{"compound": "AlB2-type ScB2", "system": "Ca(Sc), substitution level 1/8", "method": "r2SCAN+D3(BJ)-ATM", "ΔE_sub [eV]": 2.75}
{"compound": "Hf3ZrS7Te", "space_group": "P3m1", "system": "Ta substituting for Zr, 1 in 4", "method": "r2SCAN+D3(BJ)-ATM", "remark": "doubtful: it includes the strain energy of another functional's geometry", "ΔE_sub [eV]": 1.86}
{"compound": "ScHfZr2", "space_group": "Pnma", "system": "Ti substituting for Zr (site 2 of 2), 1 in 16", "method": "r2SCAN+rVV10+SOC", "remark": "doubtful: it includes the strain energy of another functional's geometry", "ΔE_sub [eV]": 0.24}
{"compound": "Ga4SnSb2Se", "space_group": "I-42m", "system": "Te(Sb), substitution level 1/8", "method": "r2SCAN+SOC", "remark": "doubtful: it includes the strain energy of another functional's geometry", "ΔE_sub [eV]": 0.25}
{"compound": "Mg-Cu-Bi compound Mg14CuBi", "space_group": "P-6m2", "system": "Li(Mg) (next to 12 Mg), substitution level 1/28", "method": "r2SCAN", "ΔE_sub [eV]": -0.19}
{"compound": "Sr-Mg-Zn compound SrMg4Zn", "space_group": "Pmma", "system": "Cd(Mg) (next to 6 Mg, 4 Sr and 2 Zn), substitution level 1/16", "method": "OFR2", "remark": "doubtful: it includes the strain energy of another functional's geometry", "ΔE_sub [eV]": -0.27}
{"compound": "ordered MoGe0.75Si1.25", "space_group": "P4mm", "system": "Ta(Mo) (site 4 of 4), substitution level 1/16", "method": "HSE06", "ΔE_sub [eV]": 0.38}
{"compound": "Hf2SnS3Se3", "space_group": "P3m1", "system": "Pb(Sn), substitution level 1/4", "method": "rMS-RPBEl", "remark": "doubtful: it includes the strain energy of another functional's geometry", "ΔE_sub [eV]": 1.35}